crystal; symmetry; system; method; remark; result
the gas-phase abstraction TiF4 + CH3 → TiF3 + CH3F; -; -; r2SCAN-D4//ωB97X-D3(BJ); the same calculation in ωB97M-V missed its lab check on transition metals' reaction enthalpies; H(products) − H(reactants) at 298 K 135.5 kJ/mol
Y-doped rocksalt AlN with 33.3% of the cation sites substituted; -; zero external stress, random alloy modelled by one Al32Y16N48 SQS; HSE06 on r2SCAN+rVV10 geometries; not checked against measurements; "valence-band maximum relative to that of the wurtzite phase, aligned at the anions 0.65 eV; lowest unoccupied level relative to that of the wurtzite phase, aligned at the anions -0.37 eV"
reaction Ru(tmm)(CO)3* + O* → Ru(CH2C(CH)CH2)(CO)3* + OH* on Ru(10-11); -; tmm: trimethylenemethane; rev-vdW-DF2; this method missed its lab check; activation energy E_a (reference: reactants adsorbed separately) 1.35 eV
gas-phase reaction Y(nPr)Cl2 → YCl2 + nPr; -; -; a collision-limit estimate on ωB97M-V//PBE0-D3(BJ); not checked against measurements; "upper-limit estimate of log10(k_∞ / s⁻¹) at T = 200 °C -12.1; upper-limit estimate of log10(k_∞ / s⁻¹) at T = 300 °C -6.6; upper-limit estimate of log10(k_∞ / s⁻¹) at T = 400 °C -2.7"
Ag at the Cu/β-Si3N4 coincidence phase boundary, (111) plane of Cu against (0001) plane of β-Si3N4; -; one solute atom per 0.50 nm², with Si3N4 strained -0.3% and -0.3% to fit a 9:1 surface-cell match at 0° rotation; RPBE; "the same calculation in r2SCAN missed its lab check; an idealized interface, with no sites tried inside the Si3N4; the conductor would break within itself first; the fracture surfaces are metastable"; solute-induced change in the work of separation per solute atom in the Rice-Wang model, solute on the Cu side after fracture (negative = embrittling) -0.41 eV
amorphous InGaZnO_x (In/Ga/Zn molar ratio 4/1/1); -; O atom (neighbours Ga at 1.85 Å (which has 5 O), In at 2.05 Å (5 O), In at 2.05 Å (4 O)), pristine, quenched model 2, 1 eV broadening, energies calibrated against the measured ZnO peak; r2SCAN with a full core hole; "not checked against measurements; a learned potential made the glass"; "O K-edge XAS peak cross-section (1st of 2 peaks) 1.11 Mb; O K-edge XAS peak cross-section (peak 2 of 2) 1.07 Mb"
zinc-blende AlP; F-43m; W on Al's site; HSE06 hybrid DFT; -; full width at half maximum of the emission band at room temperature for hole capture at charge 0 0.28 eV
the gas-phase dissociative ionization e⁻ + GeCl(OMe) → GeCl + OCH3⁺ (rearranged) + 2 e⁻; -; -; r2SCAN-D4//ωB97X-D3(BJ); not checked against measurements; thermochemical threshold E_th(0 K) 11.21 eV